{"formula": "TiVS4", "sg": "C2/m, no. 12", "xc": "r2SCAN+rVV10", "mean Bader charge on titanium atoms [e]": 1.82, "mean Bader charge on vanadium atoms [e]": 1.59, "mean Bader charge on sulfur atoms [e]": -0.85}
{"formula": "MgRh2Sb", "sg": "Fm-3m, no. 225", "xc": "DFT-r2SCAN", "L* value": 71, "CIE a*": -3, "yellowness (b*)": 2, "CIE 1976 a,b chroma": 3}
{"formula": "SrAu3Zn2", "sg": "P6/mmm", "xc": "DFT-r2SCAN", "real part of the dielectric constant at a wavelength of 633 nm": -16, "imaginary part of the dielectric function at 633 nm": 7.0}
{"formula": "Pb2Cu2Cl7", "sg": "C2/m", "xc": "r2SCAN+U+rVV10", "principal EFG component V_zz at the Pb site [×10²¹ V/m²]": -8.42, "quadrupole asymmetry parameter for lead": 0.25, "principal EFG component V_zz at the Cu site [×10²¹ V/m²]": 14.8, "quadrupole asymmetry parameter for copper": 0.11, "absolute value of eQV_zz/h at the copper nucleus [MHz]": 78.9, "Cu NQR frequency ν_NQR (highest line) [MHz]": 39.5}
{"formula": "La2Ir4CuP3", "sg": "P-4m2, no. 115", "xc": "DFT-r2SCAN", "mean Bader basin volume V_Bader of La [Å³]": 18.8, "mean Bader basin volume V_Bader of Ir [Å³]": 19.2, "mean Bader basin volume V_Bader of Cu [Å³]": 11.5, "mean Bader basin volume V_Bader of P [Å³]": 14.6}
{"formula": "Pd8PtGe2", "sg": "C2/m, no. 12", "xc": "DFT-r2SCAN", "theoretical E_gap [eV]": 0.00}
{"formula": "SrZnNi(PO4)2", "sg": "P-1, no. 2", "xc": "r2SCAN+U", "O 2p electron count per atom (filled states)": 5.1, "occupied O 2p band center relative to the valence band maximum [eV]": -2.99}
{"formula": "C4H9Br2NO2", "sg": "P2_12_12_1, no. 19", "xc": "r2SCAN+rVV10", "first-neighbor distance r(H–N) [Å]": 1.04, "first-neighbor distance r(C–H) [Å]": 1.09, "first-neighbor distance r(C–O) [Å]": 1.21, "first-neighbor distance r(C–Br) [Å]": 1.96, "first-neighbor distance r(H–Br) [Å]": 2.20}
{"formula": "Y6BTe5", "sg": "C2/m, no. 12", "xc": "r2SCAN+rVV10", "Te 5p electron count per atom (filled states)": 4.6, "band center ε_5p − E_F of occupied Te states [eV]": -4.16}
{"formula": "MgZrNi2Bi2", "sg": "I-42d, no. 122", "xc": "DFT-r2SCAN", "elastic constant C11 [GPa]": 184, "elastic constant C12 [GPa]": 57.1, "elastic constant C13 [GPa]": 54.3, "elastic constant C33 [GPa]": 181, "elastic constant C44 [GPa]": 54.7, "elastic constant C66 [GPa]": 50.6}
{"formula": "PbTe", "sg": "Cm, no. 8", "xc": "r2SCAN+rVV10", "convex hull distance ΔE_hull [meV/atom]": 85, "cohesive energy per atom [eV per atom]": 3.21, "mass density [g/cc]": 7.90, "SOC-corrected formation energy [eV per atom]": -0.335, "expt.": "PbTe (Fm-3m): cohesive energy 465 kJ/mol (heats of formation), formation enthalpy -0.356 eV/atom (298 K); PbTe (altaite, Fm-3m): density 8.16 g/cm³ (293 K)"}
{"formula": "BiInO4", "sg": "Cmmm, no. 65", "xc": "DFT-r2SCAN", "Bi-6s N(E_F) per eV per Bi atom": 0.002, "Bi-6p N(E_F) per eV per Bi atom": 0.00, "In-5s N(E_F) per eV per In atom": 0.001, "In-5p N(E_F) per eV per In atom": 0.00, "O-2p N(E_F) per eV per O atom": 0.020}
{"formula": "La3Pt8Ag", "sg": "R3m, no. 160", "xc": "DFT-r2SCAN", "interband imaginary permittivity ε″ at 0.5 eV": 55, "interband imaginary permittivity ε″ at 0.75 eV": 39, "interband imaginary permittivity ε″ at 1 eV": 35, "interband imaginary permittivity ε″ at 1.25 eV": 32, "interband imaginary permittivity ε″ at 1.5 eV": 32, "interband imaginary permittivity ε″ at 2 eV": 20}
{"formula": "YHfAs2", "sg": "R-3m, no. 166", "xc": "DFT-r2SCAN", "electronic DOS at the Fermi energy [per eV per atom]": 0.38}
{"formula": "Y6CO5", "sg": "C2/m", "xc": "DFT-r2SCAN", "absorption cross section per unit volume of a small sphere in water from 400 to 700 nm [μm²/μm³]": 64, "absorption cross section per unit volume of a small sphere in water from 700 to 1350 nm [μm²/μm³]": 2.3}
{"formula": "Hf4N3", "sg": "R3m, no. 160", "xc": "DFT-r2SCAN", "Hf 5d electron count per atom (filled states)": 2.6, "band center ε_5d − E_F of occupied Hf states [eV]": -3.35, "N 2p electron count per atom (filled states)": 4.1, "band center ε_2p − E_F of occupied N states [eV]": -5.49}
{"formula": "Sr2MgZn2", "sg": "C2/c, no. 15", "xc": "DFT-r2SCAN", "absorption cross section per unit volume of a small sphere in water from 400 to 700 nm [μm²/μm³]": 41, "absorption cross section per unit volume of a small sphere in water from 700 to 1350 nm [μm²/μm³]": 3.9}
{"formula": "Fe2MnAl", "sg": "P4mm, no. 99", "xc": "DFT-r2SCAN", "d ln M/d ln V": 0.78, "B [GPa]": 116}
{"formula": "RbK3Zn2H8", "sg": "P-3m1", "xc": "DFT-r2SCAN", "conduction-band effective mass [m0]": 1.00}
{"formula": "CaHfRuO6", "sg": "P-31c, no. 163", "case": "99Ru nuclear gamma resonance (NGR) spectrum", "xc": "DFT-r2SCAN", "ruthenium isomer shift referenced to metallic ruthenium [mm/s]": 0.27, "e²qQ for Ru [mm/s]": 0.25, "principal EFG component V_zz at the Ru site [×10²¹ V/m²]": 3.28, "quadrupole asymmetry parameter for ruthenium": 0.00}
{"formula": "C24H20CdN10O6", "sg": "P-1, no. 2", "xc": "DFT-HSE06", "theoretical E_gap [eV]": 2.84}
{"formula": "CoRhF6", "sg": "C2", "xc": "r2SCAN+U", "theoretical E_gap [eV]": 0.12}
{"formula": "Ca2Au5Si2", "sg": "P4/mmm, no. 123", "xc": "DFT-r2SCAN", "electronic DOS at the Fermi energy [per eV per atom]": 0.29}
{"formula": "La2Ir4Sb3As", "sg": "P-4m2, no. 115", "xc": "DFT-r2SCAN", "worst-axis ρ_0λ [×10⁻¹⁶ Ω m²]": 45.6}